DFT results

Zr2HF (P-4m2, no. 115) by DFT (LDA) => density of states within about 0.4 eV of the Fermi level 0.505 states/eV per atom
Hf3S5Te (P3m1), Se substituting for Te, 1 in 4 by r²SCAN+SOC (remark: doubtful) => density of states within about 0.4 eV of the Fermi level 0.158 states/eV per atom
Y2Rh3Cu (R-3m, no. 166), Au-on-Cu substitution, with 25% gold by r²SCAN+SOC => density of states within about 0.4 eV of the Fermi level 0.704 states/eV per atom
Ni3In (P63/mmc) by WC => density of states within about 0.4 eV of the Fermi level 1.217 states/eV per atom, spin polarisation near the Fermi level -16.21 %, largest spin moment on one atom 0.155 μB
ZrCoNiSn (F-43m) by HISS => density of states within about 0.4 eV of the Fermi level 0.609 states/eV per atom
YZrCu4Si4 (P4/mmm, no. 123), Fe-on-Cu substitution, with 25% iron by DFT-r2SCAN => density of states within about 0.4 eV of the Fermi level 0.343 states/eV per atom, spin polarisation near the Fermi level -16.30 %, net spin moment of the cell 1.639 μB, largest spin moment on one atom 1.833 μB
Na6CdGe2 (C2/m, no. 12) by DFT-HSE06 => density of states within about 0.4 eV of the Fermi level 0.095 states/eV per atom
ScTi3 (P63/mmc, no. 194), Hf-on-Sc substitution, 1 out of 6 by r²SCAN+SOC => density of states within about 0.4 eV of the Fermi level 1.086 states/eV per atom
In4Ga3BSb8 (P3m1, no. 156) by DFT (LDA) => density of states within about 0.4 eV of the Fermi level 0.086 states/eV per atom, energy of mixing from InBSb2 and InGaSb2 in the P3m1 structure -3.650 meV/atom
Ti3Ir4In (P4/mmm, no. 123), Ge-on-In substitution, 1 out of 4 by DFT-HSE06 => density of states within about 0.4 eV of the Fermi level 0.349 states/eV per atom
Sr4ScTi3O12 (Im-3m, no. 229) by DFT-PBEsol => density of states within about 0.4 eV of the Fermi level 0.360 states/eV per atom
SrPtIn4 (P21/m), neutral In interstitial, 24-atom cell by DFT-r2SCAN => density of states within about 0.4 eV of the Fermi level 0.285 states/eV per atom
Cu5Se2O (P21/m, no. 11), S-on-Se substitution, 1 out of 8 by DFT (LDA) => density of states within about 0.4 eV of the Fermi level 0.382 states/eV per atom
La4PSbAs2 (Cmmm, no. 65) by BLYP => density of states within about 0.4 eV of the Fermi level 0.167 states/eV per atom
LaCo4Al (P-6m2) by DFT-HSE06 (remark: doubtful: the cell isn't fully relaxed) => density of states within about 0.4 eV of the Fermi level 0.509 states/eV per atom, spin polarisation near the Fermi level -28.79 %, largest spin moment on one atom 2.195 μB
TiTaMoAl (P4mm), Hf substituting for Ta, 1 in 8 by HISS => density of states within about 0.4 eV of the Fermi level 0.371 states/eV per atom
Ba2Zn4InGe3 (P-4m2, no. 115), neutral Ge vacancy defect (4-fold site), cell size N_atoms = 30 by DFT-HSE06 => density of states within about 0.4 eV of the Fermi level 0.260 states/eV per atom
Fe2AlB2 (P4/mbm, no. 127), Cd-on-Al substitution, 1 out of 6 by DFT-r2SCAN => density of states within about 0.4 eV of the Fermi level 0.240 states/eV per atom, spin polarisation near the Fermi level 6.21 %, net spin moment of the cell 16.97 μB, largest spin moment on one atom 1.541 μB
BaGa (P63/mmc, no. 194) by DFT-PBEsol => density of states within about 0.4 eV of the Fermi level 0.891 states/eV per atom
Mg4Hf2Zr2Cu3AgIn4 (Cmm2, no. 35) by BEEF-vdW (remark: doubtful) => density of states within about 0.4 eV of the Fermi level 0.501 states/eV per atom
D019 Ti3Sn, Au-on-Sn substitution, 1 out of 6 by MS-B86bl => density of states within about 0.4 eV of the Fermi level 1.133 states/eV per atom
Mg2YSnN (P4/mmm, no. 123), neutral Sn-on-Y antisite defect, cell size N_atoms = 30 by AM05 => density of states within about 0.4 eV of the Fermi level 0.160 states/eV per atom
Sc6As3Sb2Bi (C2/m) by DFT-HSE06 => density of states within about 0.4 eV of the Fermi level 0.123 states/eV per atom
CaNbSi2O7 (C2, no. 5), neutral F interstitial defect, cell size N_atoms = 33 by TASK => density of states within about 0.4 eV of the Fermi level 0.400 states/eV per atom